Compound  Symmetry  System  Theory  Static ε_r  lab value
SrPdCl6  R-3  -  r2SCAN  7.6  -
In2STeSe  Cc  -  r2SCAN  11.7  -
Ag2PRbS4  No. 121  -  SOGGA  9.6  -
gallium mononitride (GaN)  No. 160  +0.8% isotropic strain within the (0001) plane  r2SCAN  10.1  unstrained GaN (2H, P63mc): static permittivity 8.9
strontium lanthanum tin oxide SrLa2SnO6  No. 146  -  PBEsol  18.0  -
sodium lanthanum osmium hydride NaLaOsH6  No. 216  -  PBEsol  12.1  -
Ga2O3  R-3  at 3 GPa  r2SCAN  13.7  Ga2O3 (C2/m) at ambient pressure: static permittivity 9.8
CsRbThBaS4  P2/m  -  PBEsol  12.0  -